Compound; Space group; Theory; net magnetization [μB/atom]
AgTaO3; Pnma; DFT-r2SCAN; 0.00
AgInI4; C2, No. 5; DFT-PBE; 0.00
Ti2NiP2; Pmc21; DFT-PBEsol; 0.00
NiMn2FeSe4; I-4, No. 82; DFT-r2SCAN; 0.50
Na2GeS3; Cc, No. 9; r2SCAN+rVV10; 0.00
SrCdI4; C2/m, No. 12; r2SCAN+rVV10; 0.00
Hf4Al3; P6/mmm, No. 191; DFT-r2SCAN; 0.00
LuHf2TaO8; P1, No. 1; DFT-r2SCAN; 0.00
Ti3Fe2Al3; P4/mmm; DFT-PBE; 0.00
TaWC; P3m1, No. 156; DFT-r2SCAN; 0.00
CdSbO2Cl; P2_1/m, No. 11; DFT-r2SCAN; 0.00
NaBS2; R-3c; DFT-r2SCAN; 0.00
HfNF; I4/mmm, No. 139; DFT-r2SCAN; 0.00
CZGSe (Cu2ZnGeSe4); I-4, No. 82; DFT-r2SCAN; 0.00
Lu3Ge4; Cmcm, No. 63; DFT-r2SCAN; 0.00
LiOsWO6; Pbcn; r2SCAN+rVV10; 0.00
MoReN2F4; Imm2, No. 44; r2SCAN+U; 0.00
TlCu(CN)2; P4/mmm, No. 123; DFT-HSE06; 0.00
YMnCo4; Cmmm; DFT-r2SCAN; 1.65
Sr4CrOsTc2O12; P-1; DFT-r2SCAN; 0.00
IrIn4; I4/mmm, No. 139; DFT-r2SCAN; 0.00
BaRu2Ge2; I4/mmm; DFT-PBE; 0.00
Cs3Cl4; I4/mmm, No. 139; DFT-PBE; 0.00
CaZnPb; P6_3mc, No. 186; DFT-r2SCAN; 0.00